Computed values

Compound & Symmetry & System & Theory & Remark & Result \\
\hline
ordered Ge0.25Sn0.625Si0.125 & Cmm2 & +1.5% (001) biaxial strain & DFT-PBEsol & without LO-TO splitting & highest zone-center phonon 325 cm-1 \\
TiCu2Al & P6_3/mmc & - & SevenNet-0 (machine-learned potential) & - & bulk modulus 122 GPa \\